Calculated properties

fully dehydroxylated α-quartz SiO₂(0001) face with surface siloxane bridges, C atom (bonded to 3 H and C; one of 2 alike) of intact adsorbed AlMe2(OiPr), areal coverage of 0.70 per square nanometer by r2SCAN ΔSCF on r2SCAN+rVV10 geometries (remark: its lab check passed, but had no case like this) => C 1s binding energy (referenced to the vacuum level of the adsorbate-free surface, calibrated to one measured line) 290.57 eV